crystal & system & method & remark & E$_{B}$ of occupied level 23 (numbered from the HOMO, degenerate levels grouped) [eV] & E$_{B}$ of occupied level 24 (numbered from the HOMO, degenerate levels grouped) [eV] \\
\hline
gaseous BMe2(OCH2CF3) & name: dimethyl(2,2,2-trifluoroethoxy)borane & G0W0@ωB97X-D3(BJ)//ωB97X-D3(BJ) & not checked against measurements & 38.3 & 41.0 \\